Calculations on the Hf2ZrIrAu2Al3(010) surface in Amm2 (5.8 Å film) with r2SCAN meta-GGA yield a density of states within about 0.2 eV of the Fermi energy of 0.693 states/eV per atom. With r2SCAN+D3(BJ)-ATM, we obtain for the neutral H_i defect in Rb2KRhCl6 in P-3m1 (30-atom cell) a net spin magnetisation per cell of 1 μB and a largest local spin magnetic moment μ_spin of 0.749 μB. Calculations on Cs2KIrBr6 in Fm-3m with SCAN0 yield a computed largest spacing between adjacent energy levels near the Fermi level of 4.121 eV and a computed HOMO-LUMO gap of 4.121 eV. With r2SCAN meta-GGA, we obtain for the (100) surface of La2GeS5 in Pbam (3.9 Å film) a surface energy γ of 0.60 J m⁻². With DFT-LDA, we obtain for the CrIr2Rh(010) surface in Ama2 (9.3 Å film) (remark: doubtful: it includes the strain energy of another functional's geometry) a surface energy γ of 3.40 J m⁻². Calculations on the O_S defect (site 2 of 3) in La3CuSiS7 in P6_3 (1 in 14) with r2SCAN meta-GGA yield a substitutional energy of -0.90 eV. Calculations on TiPt2Al in P4/mmm with DFT (PBEsol) yield a density of states within about 0.4 eV of the Fermi energy of 0.704 states/eV per atom. With BEEF-vdW, we obtain for a 2D sheet of Hf2ZrV2Se10 in C2/m (1 layer) a density of states within about 0.2 eV of the Fermi energy of 0.471 states/eV per atom, a spin polarization P close to the Fermi level of 79.81 % and a largest local spin magnetic moment μ_spin of 1.283 μB. With SevenNet-0 (machine-learned potential), we obtain for the neutral Va_Re defect in Rb2ReFCl5 in I4mm (36-atom cell, from the pure elements) (remark: doubtful: the cell's symmetry or starting geometry may have kept it from a lower structure) a formation enthalpy of 4.33 eV. With DFT (PBEsol), we obtain for CrPd4Au4 in I4/mmm (remark: not the ground state) a formation energy per atom of -0.07 eV atom⁻¹. With HSE06 hybrid DFT, we obtain for the In2CoNiSb2(11-20) surface in R3m (4.3 Å film) a density of states within about 0.2 eV of the Fermi energy of 0.337 states/eV per atom. Calculations on the RhNi4Al5(110) surface in P4/mmm (6.1 Å film) with HSE06 hybrid DFT (remark: doubtful: it includes the strain energy of another functional's geometry) yield a surface energy γ of 1.81 J m⁻². Calculations on the Zr_Hf defect in Co2HfSi2 in I4/mmm (1 in 5) with MACE-MPA-0 (machine-learned potential) yield a substitutional energy of -0.26 eV. Calculations on PdPtF8 in Imm2 with BLYP yield an electron effective mass of 3.09 m0. With HSE06 hybrid DFT, we obtain for the Bi_Te defect (site 2 of 3) in Ge7SSe3Te3 in Cm (1 in 12) a computed largest spacing between adjacent energy levels near the Fermi level of 0.498 eV and a computed HOMO-LUMO gap of 0.000 eV. Calculations on the neutral S_i defect in Y5S7 in C2/m (36-atom cell, S-rich) with HSE06 hybrid DFT (remark: doubtful: it includes the strain energy of another functional's geometry) yield a formation enthalpy of -0.81 eV. With MS-B86bl, we obtain for Pt substituting for Ag in PdAg3 in P63/mmc (1 in 18) (remark: doubtful: it includes the strain energy of another functional's geometry) a substitutional energy of 0.28 eV. Calculations on AuAg4 in I4/m with DFT (PBEsol) yield a c33 of 153.5 GPa, a c44 of 51.16 GPa, an isotropic Poisson ratio (VRH) of 0.378, an isotropic aggregate VP of 3.738 km/s, a S-wave velocity of the polycrystalline material of 1.656 km/s and a θD from the mean sound velocity of 217.7 K. Calculations on the neutral Va_Mg defect (site 1 of 3) in Mg5Pt6Al in Immm (24-atom cell) with r2SCAN+SOC yield a density of states within about 0.4 eV of the Fermi energy of 0.226 states/eV per atom. Calculations on IrAsTe in P2_13 with mBEEF yield a computed smallest direct gap of 1.559 eV. With HSE06 hybrid DFT, we obtain for the ZrNi2Sn(10-10) surface in P6_3/mmc (3.7 Å film) (remark: doubtful) a vacuum work function of 3.53 eV. With r2SCAN meta-GGA, we obtain for a film, in (101) orientation, of Ta3WRu2 (about 9 Å thick ({310} on the underlying cubic axes), with Co for the outermost Ru) (remark: doubtful) a vacuum work function of 4.51 eV. With r2SCAN meta-GGA, we obtain for the neutral Ru_i defect in La9Ru4In5 in I4/mmm (36-atom cell) a density of states within about 0.4 eV of the Fermi energy of 0.655 states/eV per atom. Calculations on the Cs2MoOCl5(100) surface in I4mm (3.6 Å film) with MACE-MPA-0 (machine-learned potential) yield a surface energy γ of 0.15 J m⁻². With r2SCAN meta-GGA, we obtain for Cd substituting for In in InB3P2As2 in Amm2 (16.7% Cd) a density of states within about 0.4 eV of the Fermi energy of 0.063 states/eV per atom. Calculations on SrAgO2 in P4/mmm with HSE06 hybrid DFT yield a B0 of 102 GPa. With PET-MAD-S 1.6+D3(BJ) (machine-learned potential), we obtain for Pb3Cd2S5 in C2/m a B0 of 63 GPa. Calculations on the neutral Al_Cr defect in CrAl7 in Fm-3m (32-atom cell, Al-rich) with rev-vdW-DF2 (remark: doubtful: it includes the strain energy of another functional's geometry) yield a formation enthalpy of -0.06 eV. Calculations on S substituting for F (site 2 of 3) in Pd2F5 in P-1 (1 in 20) with AM05 (remark: doubtful: it includes the strain energy of another functional's geometry) yield a substitutional energy of 1.82 eV. Calculations on Rb2NiCl5 in I4mm with DFT (PBEsol) yield a B0 of 14 GPa. With HSE06+D3, we obtain for a 2D sheet of InGaSTe in P-3m1 (1 layer) (remark: doubtful) an ionisation energy of 5.43 eV. With r2SCAN meta-GGA, we obtain for the (10-11) surface of MgFe6Ge4 in R-3m (4.2 Å film) a net magnetic moment μ of 1.48 μB/atom.